| compound | system | method | remark | log10 of the net rate per site in s⁻¹ at 150 °C, ignoring competing reactions | log10 of the net rate per site in s⁻¹ at 250 °C, ignoring competing reactions | log10 of the net rate per site in s⁻¹ at 350 °C, ignoring competing reactions |
|---|---|---|---|---|---|---|
| SiOCH model surface of methylated a-SiO₂ (2.8 Si-CH₃/nm², 1.4 OH/nm²) | reaction RuCpEt(CO)2 → Ru(C5H5)Et(CO)* + CO (RuCpEt(CO)2 = dicarbonyl(cyclopentadienyl)(ethyl)ruthenium) at a full inhibitor layer of acetic acid (bound by AcOH + OH* → C2H3O2* + H2O; 0.7 per nm²), 1.45 nm² periodic slab, gas held at 10 Pa | transition-state theory on ωB97M-V//r2SCAN+rVV10 | not checked against measurements; from a constrained structure, not a true saddle; one patch of a glass that a learned potential made; the slab may have a lower form; with estimated vibrations | -18.1 | -15.0 | -12.8 |